Computed values

[PET-OMat-S (machine-learned potential)] ZnSn2PbSe2S2 [#1]: average volume per atom = 27.8 Å3/atom